First-principles data

Compound, Case, Functional, Remark, Result
polar orthorhombic (Pca21) ZrO2 with Ti on 12.5% of the cation sites, "(001) film, -2% biaxial strain, one Zr28Ti4O64 SQS", r²SCAN+rVV10, -, effective coordination number of Ti 6.3; mean bond length of Ti 2.018 Å; effective coordination number of Zr 6.8; mean bond length of Zr 2.127 Å; effective coordination number of O 3.4; mean bond length of O 2.108 Å
perovskite-type BaTiO3 co-doped on the O sublattice with 1 N and 1 F per 8 formula units, "space group Cm, lowest-energy configuration sampled, fully relaxed at zero pressure", r²SCAN+rVV10, not checked against measurements, effective coordination number of Ti 5.2; largest displacement of Ti from its ideal site 0.25 Å; largest displacement of O from its ideal site 0.07 Å; largest displacement of N from its ideal site 0.05 Å; largest displacement of F from its ideal site 0.03 Å
rutile TiO2 with 1 La for Ti and 1 P for Ti in 8 formula units, "lowest arrangement found, stress-free, space group P1", r²SCAN+rVV10, not checked against measurements; the rutile cell is partly reconstructed, effective coordination number of Ti 4.9; largest displacement of Ti from its ideal site 0.60 Å; mean bond length of P 1.541 Å; shortest bond of P 1.519 Å; effective coordination number of P 4; largest displacement of P from its ideal site 0.97 Å
polar orthorhombic (Pca21) ZrO2 with Ti on 25% of the cation sites, "zero external stress, random alloy modelled by one Zr24Ti8O64 SQS", r²SCAN+rVV10, -, effective coordination number of Ti 5.3; mean bond length of Ti 1.964 Å; effective coordination number of Zr 6.3; mean bond length of Zr 2.123 Å; effective coordination number of O 3.0; mean bond length of O 2.076 Å